formula  symmetry  case  theory  remark  result
SrFe2As2  I4/mmm  (101) face, d_slab = 11.3 Å  r2SCAN  -  average DOS within approximately ±0.2 eV of the Fermi level 0.541 states/eV per atom; spin polarization near the Fermi level 4.73 %; largest local magnetic moment (spin contribution) 2.702 μB
LaCuSbO  P4/nmm  -  PBE  -  average DOS within approximately ±0.2 eV of the Fermi level 0.322 states/eV per atom
LuNi2B2C  I4/mmm  (100) face, d_slab = 3.4 Å  PBE  -  average DOS within approximately ±0.2 eV of the Fermi level 0.515 states/eV per atom
TaC  -  (110) film, about 9 Å thick  PBEsol  -  average DOS within approximately ±0.2 eV of the Fermi level 0.379 states/eV per atom
NiCuAl  Cm  (010) surface, 6.8 Å film  PBE  -  average DOS within approximately ±0.2 eV of the Fermi level 0.680 states/eV per atom
MnFeSSe  Pmm2  -  LDA  doubtful  average DOS within approximately ±0.2 eV of the Fermi level 0.831 states/eV per atom; average Fermi velocity 1.768 10⁵ m/s; spin polarization near the Fermi level -35.20 %; largest local magnetic moment (spin contribution) 2.109 μB
BaFe2OS2  Pmmn  (100) surface, 7.7 Å film  PBEsol  -  average DOS within approximately ±0.2 eV of the Fermi level 0.487 states/eV per atom; largest local magnetic moment (spin contribution) 2.664 μB
TiIrO4  Cmmm  (100) surface, 9.6 Å film  PBE  -  average DOS within approximately ±0.2 eV of the Fermi level 0.623 states/eV per atom
rock-salt InN  Fm-3m  (001) face, d_slab = 16.3 Å  WC  -  average DOS within approximately ±0.2 eV of the Fermi level 0.054 states/eV per atom
CoCuSbAs  P3m1  (11-20) face, d_slab = 5.7 Å  PBEsol  -  average DOS within approximately ±0.2 eV of the Fermi level 0.766 states/eV per atom
ordered MoVSe1.5Te2.5  Pm  sheet, 2 layers thick  RPBE  -  average DOS within approximately ±0.2 eV of the Fermi level 0.499 states/eV per atom
MgTiCu2  P4/mmm  -  PBE  -  average DOS within approximately ±0.2 eV of the Fermi level 0.658 states/eV per atom; spin polarization near the Fermi level 23.40 %; largest local magnetic moment (spin contribution) 0.306 μB
ordered Hf0.5Zr0.5SeTe  P2/m  sheet, 1L nanosheet  PBE  doubtful  average DOS within approximately ±0.2 eV of the Fermi level 0.184 states/eV per atom
ZrSnS2Se2  Cm  sheet, 2 layers thick  LDA  -  average DOS within approximately ±0.2 eV of the Fermi level 0.181 states/eV per atom
bcc Ta  -  (110) face, d_slab = 7.0 Å  BLYP  -  average DOS within approximately ±0.2 eV of the Fermi level 1.405 states/eV per atom
half-Heusler NiMnSb  F-43m  (110) surface, 6.3 Å film  PBEsol  doubtful  average DOS within approximately ±0.2 eV of the Fermi level 0.376 states/eV per atom
ordered W0.5Mo0.5  Imma  -  PBEsol  -  average DOS within approximately ±0.2 eV of the Fermi level 0.524 states/eV per atom; average Fermi velocity 7.130 10⁵ m/s
TiSi2  -  (001) film, thickness ≈ 11 Å  PBEsol  -  average DOS within approximately ±0.2 eV of the Fermi level 0.586 states/eV per atom
GaSb  I-4m2  (100) surface, 11.1 Å film  PBE  -  average DOS within approximately ±0.2 eV of the Fermi level 0.348 states/eV per atom
NbC  P63/mmc  (0001) face, d_slab = 8.9 Å  RPBE  -  average DOS within approximately ±0.2 eV of the Fermi level 0.418 states/eV per atom
SrHf5  P2/m  (110) face, d_slab = 5.6 Å  r2SCAN  -  average DOS within approximately ±0.2 eV of the Fermi level 1.159 states/eV per atom
AlTaCSi  R3m  (11-20) face, d_slab = 4.6 Å  r2SCAN  -  average DOS within approximately ±0.2 eV of the Fermi level 0.334 states/eV per atom
HfNb3N4  Imm2  -  PBE  -  average DOS within approximately ±0.2 eV of the Fermi level 0.350 states/eV per atom
body-centered cubic Nb  -  (111) face, d_slab = 17.9 Å  RPBE  doubtful  average DOS within approximately ±0.2 eV of the Fermi level 1.362 states/eV per atom
Cd  I4/mmm  (001) face, d_slab = 10.1 Å  LDA  doubtful  average DOS within approximately ±0.2 eV of the Fermi level 0.482 states/eV per atom
NiCu  -  (001) film, ~8 Å slab cut parallel to the {311} planes of the cubic parent structure  PBEsol  -  average DOS within approximately ±0.2 eV of the Fermi level 1.256 states/eV per atom
TaNi3  Pmmn  (001) surface, 9.0 Å film  PBEsol  -  average DOS within approximately ±0.2 eV of the Fermi level 0.610 states/eV per atom
L10 PdPt  -  (101) face, d_slab = 13.5 Å  PBEsol  -  average DOS within approximately ±0.2 eV of the Fermi level 1.934 states/eV per atom
Pd2Au3Ag  C2/m  -  PBEsol  -  average DOS within approximately ±0.2 eV of the Fermi level 0.341 states/eV per atom
Gd2BiO2  I4/mmm  -  PBEsol  doubtful  average DOS within approximately ±0.2 eV of the Fermi level 0.138 states/eV per atom; spin polarization near the Fermi level -10.22 %
LaY  P-6m2  -  vdW-DF-C09  -  average DOS within approximately ±0.2 eV of the Fermi level 1.606 states/eV per atom
Fe3Co2Ni  P-3m1  (11-20) face, d_slab = 8.0 Å  PBE  -  average DOS within approximately ±0.2 eV of the Fermi level 0.869 states/eV per atom; spin polarization near the Fermi level -67.30 %; largest local magnetic moment (spin contribution) 2.969 μB